Ga₄N₃P in #121 was studied in DFT-HSE06, where its computed largest gap near E_F equals 1.759 eV and its computed energy of the lowest unoccupied state relative to the highest occupied state equals 1.759 eV.

Within DFT-r2SCAN, an arsenic-on-nitrogen substitution in CsBiN in #12 (1 in every 8 substituted) is found to have an energy of substitution of 1.13 eV.

a (100)-oriented cobalt monogermanide surface in #62 (film thickness 10.7 Å) was studied in DFT-PBEsol, where its electronic density of states near the Fermi level (within about 0.2 eV) equals 0.845 states/eV per atom, its spin polarisation near the Fermi level equals -25.93 % and its largest single-site spin moment (m_max) equals 0.866 μB.

Within LAK, BaMg2AgGe in I4mm is found to have an electronic density of states near the Fermi level (within about 0.4 eV) of 0.417 states/eV per atom.

Within DFT-HSE06, a (10-10)-oriented Sc₂ZrO surface in #194 (film thickness 8.2 Å) (remark: doubtful: it includes the strain energy of another functional's geometry) is found to have a surface energy of 1.65 J m-2.

In the lab, bulk ZnTe (zinc blende, F-43m) shows a band gap of 2.25 eV. a (10-10)-oriented zinc telluride surface in #186 (film thickness 3.7 Å) was studied in HSE06@PBE, where its computed energy gap equals 2.76 eV.

The (010) surface of Sr2SiO4 in Fddd (10.2 Å film) was studied in DFT-r2SCAN, where its electron affinity (EA) equals 1.91 eV.

Within MACE-MPA-0 (machine-learned potential), VW₂Ge₃Si₃ in #107 is found to have a lowest optical phonon frequency at Γ (imaginary shown as negative) of 78.36 cm⁻¹.

Within TPSS, MoPt9In2 in P4/mmm is found to have an electronic density of states near the Fermi level (within about 0.4 eV) of 0.625 states/eV per atom.

Within DFT-PBEsol, a magnesium-on-nickel substitution in NiAg₂CuO₄ in #10 (1 in every 4 substituted) is found to have a lattice constant a of 5.141 Å, a unit-cell parameter b of 2.924 Å, a c-axis lattice parameter of 6.294 Å, an average of the 6 shortest interatomic distances from the doping site of 2.059 Å and a lattice volume change on a per-atom basis of 0.262 %.

Within DFT-PBEsol, a gallium-on-silicon substitution in β-potassium silyl in #62 (1 in every 8 substituted) (remark: doubtful) is found to have a computed largest gap near E_F of 0.975 eV.

AgPd₇Al in #44 was studied in MACE-MPA-0 (machine-learned potential), where its atomic volume equals 15.5 Å³ per atom.